compound & case & functional & remark & stretched C-H bond length in the TS geometry (bond breaking) [Å] & ν_imag of the transition state (magnitude, slab frozen) [1/cm] & net Bader charge of the adsorbate at the transition state [e] & zero-point vibrational energy correction to the forward reaction barrier [eV] \\
\hline
the reaction Cu(Me-amd)* → Cu(CH3NC(CH3)NCH2)* + H* on Al-terminated θ-CuAl2(001) precovered with 2.7 CH3CH(CH2)CH3 per nm² & 1.46 nm² cell, Me-amd: N,N'-dimethylacetamidinate & rev-vdW-DF2 & the surface itself rearranges; the layer rearranges into a higher form than its reference, and a lower one may exist; the search may have missed a lower arrangement of the layer & 1.69 & 633 & -3.01 & -0.22 \\
decomposition of surface-bound CH3OH to surface-bound CH2OH and H on Rh(111) with 11.9 coadsorbed O atoms per nm² & slab cell with a surface area of 1.01 nm² & rev-vdW-DF2 & the barrier may be too high, as the path starts above the reactants' lowest state & 1.65 & 847 & 0.24 & -0.17 \\